DFT results

r2SCAN gives Cu<sub>2</sub>MgO<sub>4</sub> in I4<sub>1</sub>/amd, tetragonal a frequency of the strongest IR mode of 619 cm-1, an intensity of the strongest infrared line of 2094 km/mol, a summed IR intensity ΣI_IR of 3408 km/mol and a highest polar longitudinal optical phonon frequency of 744 cm-1.

r2SCAN+rVV10 and r2SCAN predicts that CaBiBS<sub>4</sub> in C2/m, monoclinic has a frequency of the strongest IR mode of 888 cm-1, an intensity of the strongest infrared line of 1242 km/mol, a summed IR intensity ΣI_IR of 3387 km/mol and a highest polar longitudinal optical phonon frequency of 917 cm-1.

r2SCAN gives SrGeOS in Pbcm, orthorhombic a frequency of the strongest IR mode of 463 cm-1, an intensity of the strongest infrared line of 727 km/mol, a summed IR intensity ΣI_IR of 2300 km/mol and a highest polar longitudinal optical phonon frequency of 647 cm-1.

r2SCAN+rVV10 and r2SCAN gives Ba<sub>2</sub>ScInS<sub>5</sub> in Cmc2<sub>1</sub>, orthorhombic a frequency of the strongest IR mode of 214 cm-1, an intensity of the strongest infrared line of 577 km/mol, a summed IR intensity ΣI_IR of 3939 km/mol and a highest polar longitudinal optical phonon frequency of 364 cm-1.